First-principles data

| formula | symmetry | case | method | result |
|---|---|---|---|---|
| Nb$_{2}$FePd | P4/mmm, no. 123 | - | r²SCAN | electronic density of states near the Fermi level (within about 0.2 eV) 0.821 states/eV per atom; average Fermi velocity 3.609 10⁵ m/s |
| NiPt | - | (001) film, about 8 Å thick, with Co for the outermost Ni | GAM | electronic density of states near the Fermi level (within about 0.2 eV) 1.534 states/eV per atom; DOS spin polarization near E$_{F}$ -80.01 %; largest atomic spin magnetic moment 2.151 Bohr magnetons |